| compound | case | theory | remark | shortest Ru-Ru bond length at the adsorbate/surface interface [Å] | closest C(ads)–Ru(surf) contact [Å] | closest H(ads)–Ru(surf) contact [Å] | longest Ru–C bond in the adsorbed species [Å] | length of the longest C-C bond within the adsorbed species [Å] | longest C–H bond in the adsorbed species [Å] |
|---|---|---|---|---|---|---|---|---|---|
| Ru(tmm)(CO)3 adsorbed on Ru(0001) | tmm: trimethylenemethane | rev-vdW-DF2 | some starts fell apart, so it may be short-lived | 2.68 | 1.96 | 1.97 | 2.23 | 1.49 | 1.16 |